Calculated properties

- zinc-blende Si0.5Ge0.5: PET-MAD-S 1.6 (machine-learned potential) bulk modulus K 78 GPa
- Fe7Co in Cmmm, orthorhombic: r2SCAN magnetization M 2.5 μB/atom
- ZrHfInC in P-6m2, hexagonal: r2SCAN density of states within about 0.2 eV of the Fermi energy 0.250 states/eV per atom
- ordered Cd0.5Mg0.5S in R3m, rhombohedral, +1% (0001) biaxial strain: AM05 elastic strain energy 1.474 meV per atom, average in-plane stress (tensile positive) 0.948 GPa
- ordered Ge0.25Sn0.75O in P4mm, tetragonal: r2SCAN (remark: doubtful) hole eff. mass (directional harmonic avg.) 1.915 m₀
- WRuIr2 in Pmm2, orthorhombic: r²SCAN+rVV10 density of states within about 0.2 eV of the Fermi energy 0.543 states/eV per atom, mean Fermi velocity ⟨v_F⟩ 5.286 10⁵ m/s
- GaB5N3P3 in P-6m2, hexagonal: rev-vdW-DF2 hole eff. mass (directional harmonic avg.) 0.189 m₀
- GeSi2O6 in C2, monoclinic, -1% (001) biaxial strain: r2SCAN electron band mass 0.52 m₀
- As2Se3 in C2/m, monoclinic, -2% (100) biaxial strain: PBE+D3(BJ) largest Se–ligand distance in the first coordination shell 2.940 Å, (100) out-of-plane strain 1.400 %
- ordered NbAs0.5P0.5 in Imm2, orthorhombic, uniaxially strained by -1% along [100]: PBE atomic volume 17 Å³/atom
- Hf3W3C5 in Cm, monoclinic: SCAN (remark: doubtful: it includes the strain energy of another functional's geometry) heat of formation -0.5 eV per atom
- Sb2SeTe2 in C2/m, monoclinic: PET-OMAD-S+D3(BJ) (machine-learned potential) heat of formation -0.1 eV per atom